Computed values

1. Ga5AlN6 (Pmm2), Ge substituting for Ga (site 1 of 3), 1 in 20: PET-OMat-S (machine-learned potential) energy of substitution 0.64 eV